Simulation summary

formula; theory; interface distance d_int [Å]
LaInO₃(100) covered by Pt(111); r2SCAN+rVV10; 1.97
Sr-terminated SrZrO₃(101) covered by Ir(001); r2SCAN+rVV10; 2.28
Ni(111) on HfO2(001) (baddeleyite structure); r2SCAN+rVV10; 1.43
BaF₂(111) covered by W(110); r2SCAN+rVV10; 2.23
polar orthorhombic hafnia-type ZrO₂(100) covered by Rh(111); r2SCAN+rVV10; 1.69
CaF₂(111) covered by Cu(111); r2SCAN+rVV10; 2.44
SnO₂(110) covered by Bi(0001); r2SCAN+rVV10; 2.06
Ca-terminated CaZrO₃(010) covered by Ru(0001); r2SCAN+rVV10; 2.31
Si-terminated La₂SiO₅(010) covered by In(101); r2SCAN+rVV10; 2.19
Mo(110) on SrF2(111) (fluorite structure); r2SCAN+rVV10; 2.16
Hf-terminated SrHfO₃(010) covered by W(110); r2SCAN+rVV10; 2.15
baddeleyite-type HfO₂(−111) covered by Nb(110); r2SCAN+rVV10; 1.53
LiNbO₃(11−20) covered by Ga(010); r2SCAN+rVV10; 1.69
WO₃(−101) covered by Ag(111); r2SCAN+rVV10; 1.72
Ti-terminated CaTiO₃(010) covered by In(101); r2SCAN+rVV10; 2.45
NaF(110) covered by RuAl(110); r2SCAN+rVV10; 2.26
CaO(110) covered by Ru(0001); r2SCAN+rVV10; 2.31
Na(110) on YAlO3(100) (orthorhombic perovskite structure); r2SCAN+rVV10; 1.94
PbF₂(111) covered by Bi(0001); r2SCAN+rVV10; 2.76
Sc₂O₃(110) covered by RuAl(110); r2SCAN+rVV10; 2.16
YF₃(001) covered by Cu(111); r2SCAN+rVV10; 1.99
Ru(0001) on HfO2(001) (tetragonal zirconia structure); r2SCAN+rVV10; 1.81
Ga(010) on NaF(001) (rock salt structure); r2SCAN+rVV10; 3.38
YF₃(010) covered by TiAl(101); r2SCAN+rVV10; 1.56
anatase-type TiO₂(001) covered by Sn(100); r2SCAN+rVV10; 1.95
baddeleyite-type HfO₂(−111) covered by Cu(001); r2SCAN+rVV10; 1.62
Pd(001) on La2SiO5(100) (X1 oxyorthosilicate structure); r2SCAN+rVV10; 2.13
CuAu(101) on HfO2(001) (baddeleyite structure); r2SCAN+rVV10; 1.88